| Formula | System | Theory | Remark | Quadrupole coupling C_Q of ¹⁷O [MHz] |
|---|---|---|---|---|
| InGaZnO4 in the amorphous state | O atom (bonded to 1 In, 1 Ga and 1 Zn; 3.76 Å from the defect) at interstitial H (charge -1; as H on metal; nearest metals In at 1.9 Å, In at 2.0 Å, Zn at 3.3 Å, Zn at 3.3 Å and Ga at 3.3 Å) | HSE06 on r2SCAN geometries | such values missed their lab check; a learned potential made the glass; usually not the lowest form at this charge | 6.22 |